compound, symmetry, system, theory, result, measured
LaYSe2, R-3m, -, r²SCAN, density 6.14 g/cm^3; formation energy with respect to competing phases -6 meV/atom; atomization energy per atom 5.41 eV/atom; density of states at the Fermi level 0.53 per eV per atom, -
NpTe2, P4/nmm, -, r²SCAN+rVV10, density 9.09 g/cm^3; formation energy with respect to competing phases -43 meV/atom; atomization energy per atom 4.53 eV/atom; density of states at the Fermi level 0.20 per eV per atom, -
ZnCsSb, "P63/mmc, no. 194", -, r²SCAN, density 4.85 g/cm^3; atomization energy per atom 2.08 eV/atom, -
Ca2Ir2Zn2B, I4/mmm, -, r²SCAN, density 7.66 g/cm^3; atomization energy per atom 4.41 eV/atom; density of states at the Fermi level 0.33 per eV per atom, -
RuTa4C3, "P3m1, no. 156", -, r²SCAN, density 14.35 g/cm^3; atomization energy per atom 8.19 eV/atom; density of states at the Fermi level 0.353 per eV per atom, -
lithium nickelate, "C2/m, no. 12", -, r²SCAN+U, density 4.85 g/cm^3; formation energy with respect to competing phases 21 meV/atom; density of states at the Fermi level 0.23 per eV per atom, LiNiO2 (R-3m): density 4.8 g/cm³
lithium perchlorate, "I-42m, no. 121", -, r²SCAN+rVV10, density 2.62 g/cm^3; formation energy with respect to competing phases 74 meV/atom; atomization energy per atom 3.07 eV/atom, "LiClO4 (orthorhombic, Pnma): density 2.428 g/cm³"
cubic barium uranate(IV), -, -, r²SCAN, density 7.95 g/cm^3; formation energy with respect to competing phases 50 meV/atom; atomization energy per atom 6.57 eV/atom, density 8.25 g/cm³ (cubic perovskite)
fcc palladium monohydride, -, -, GGA-PBE, density 10.11 g/cm^3; formation energy with respect to competing phases 24 meV/atom; atomization energy per atom 3.05 eV/atom; density of states at the Fermi level 0.25 per eV per atom, cohesive energy 3.29 eV per atom
Sr5Ge3, "I4/mcm, no. 140", -, r²SCAN, density 4.14 g/cm^3; formation energy with respect to competing phases 7 meV/atom; atomization energy per atom 3.24 eV/atom; density of states at the Fermi level 0.25 per eV per atom, -
In4LaBa, "P63/mmc, no. 194", without spin polarization, r²SCAN, density 6.22 g/cm^3; atomization energy per atom 3.23 eV/atom; density of states at the Fermi level 0.419 per eV per atom, -
Be5Ca4B2N8, "Cm, no. 8", without spin polarization, GGA-PBE, density 2.73 g/cm^3; atomization energy per atom 5.31 eV/atom, -
AuAgRb2I6, "C2/m, no. 12", -, r²SCAN+rVV10, density 5.25 g/cm^3; formation energy with respect to competing phases 21 meV/atom; atomization energy per atom 2.50 eV/atom, -
NbBe3, R-3m, -, r²SCAN, density 4.74 g/cm^3; formation energy with respect to competing phases -47 meV/atom; atomization energy per atom 4.72 eV/atom; density of states at the Fermi level 0.29 per eV per atom, density 4.726 g/cm³ (X-ray density)
ZrTe, P-6m2, -, r²SCAN, density 7.49 g/cm^3; atomization energy per atom 5.02 eV/atom; density of states at the Fermi level 0.124 per eV per atom, -
Ba2LaTaO6, C2/m, -, r²SCAN, density 7.08 g/cm^3; formation energy with respect to competing phases -31 meV/atom; atomization energy per atom 6.68 eV/atom, -
inverse perovskite InPr3N, -, -, GGA-PBE, density 6.93 g/cm^3; density of states at the Fermi level 0.40 per eV per atom, -
V2Cs4O7, "C2/m, no. 12", -, r²SCAN, density 4.37 g/cm^3; formation energy with respect to competing phases -14 meV/atom; atomization energy per atom 4.93 eV/atom, -
Co2NaS2, "P-3m1, no. 164", -, r²SCAN, density 4.06 g/cm^3; formation energy with respect to competing phases 74 meV/atom; atomization energy per atom 3.92 eV/atom; density of states at the Fermi level 0.13 per eV per atom, -
CdYCsSe3, "Cmcm, no. 63", -, r²SCAN+rVV10, density 5.09 g/cm^3; formation energy with respect to competing phases -7 meV/atom; atomization energy per atom 4.04 eV/atom, "density 5.114 g/cm³ (orthorhombic, 153 K, calculated from X-ray cell)"
Au3NaSi2, "P6/mmm, no. 191", -, GGA-PBE, density 9.17 g/cm^3; formation energy with respect to competing phases 160 meV/atom; atomization energy per atom 3.30 eV/atom; density of states at the Fermi level 0.40 per eV per atom, -
sodium rhenate(VII), "I41/amd, no. 141", -, r²SCAN, density 4.92 g/cm^3; formation energy with respect to competing phases 25 meV/atom; atomization energy per atom 5.29 eV/atom, NaReO4 (I41/a): density 5.39 g/cm³
Mn2CsSb2, "I4/mmm, no. 139", -, GGA-PBEsol, density 5.95 g/cm^3; density of states at the Fermi level 0.54 per eV per atom, -
AlCu4, "P213, no. 198", -, r²SCAN, density 7.66 g/cm^3; formation energy with respect to competing phases 36 meV/atom; atomization energy per atom 3.96 eV/atom; density of states at the Fermi level 0.26 per eV per atom, -
LiCaAlO6H6, "P1, no. 1", -, r²SCAN+rVV10, density 2.46 g/cm^3; formation energy with respect to competing phases 22 meV/atom; atomization energy per atom 4.48 eV/atom, -
Eu4CaN3, "R3m, no. 160", -, r²SCAN, density 6.37 g/cm^3; formation energy with respect to competing phases 10 meV/atom; atomization energy per atom 4.13 eV/atom; density of states at the Fermi level 0.94 per eV per atom, -
LaCoAlCmO6, "P21, no. 4", -, r²SCAN+U, density 8.71 g/cm^3; formation energy with respect to competing phases 22 meV/atom, -
RhY6Te2, "P-62m, no. 189", -, GGA-PBE, density 6.08 g/cm^3; formation energy with respect to competing phases 7 meV/atom; atomization energy per atom 4.80 eV/atom; density of states at the Fermi level 1.10 per eV per atom, -
thallium vanadium sulfide, "I-43m, no. 217", -, r²SCAN, density 6.02 g/cm^3; formation energy with respect to competing phases -95 meV/atom; atomization energy per atom 3.58 eV/atom, "density 6.22 g/cm³ (cubic, single crystal, 298 K)"
silver(I) iodide, "P-3m1, no. 164", -, r²SCAN+D4, density 5.99 g/cm^3, "AgI (iodyrite, hexagonal, P63mc): density 5.69 g/cm³ (specific gravity)"
Sr2BaCl6, "I4/mmm, no. 139", -, r²SCAN+rVV10, density 2.89 g/cm^3; formation energy with respect to competing phases 158 meV/atom; atomization energy per atom 4.36 eV/atom, -
TiIn2CuO6, "P21/c, no. 14", -, r²SCAN+U, density 6.55 g/cm^3; formation energy with respect to competing phases 76 meV/atom, -